v2-sregTM predicts that a V_{P} (q = 0) center (site 3 of 3) in Y8P4Se3 [C2/m] (30-atom cell) has a density of states within about 0.4 eV of the Fermi level of 0.425 states/eV per atom.

HISS gives Al7In6 (10-11) [R-3m] (4.8 Å film) a work function of 4.33 eV.

r²SCAN predicts that NbTi3 (010) [Amm2] (7.9 Å film) has a density of states within about 0.2 eV of the Fermi level of 1.238 states/eV per atom.

r²SCAN predicts that AgCo2Zr3 [P4/mmm] (remark: doubtful) has a lattice constant c of 10.41 Å.

SevenNet-l3i5 (machine-learned potential) predicts that PdCr3 [Pm-3n] has an elastic constant C11 of 329.2 GPa, an elastic constant C12 of 218.2 GPa and an elastic constant C44 of -7.01 GPa.

HSE06+D3(BJ) predicts that a sheet of Pd5BiSe2 [I4/mmm] (3 layers) has a work function of 4.95 eV.

r2SCAN+SOC gives a Ti_{Sn} (q = 0) center in SnCuTi2 [P4/mmm] (32-atom cell) a density of states within about 0.4 eV of the Fermi level of 1.020 states/eV per atom.

GGA-PBEsol predicts that Al8Cu4Ca [I4/mmm] has a theoretical band gap of 0.00 eV.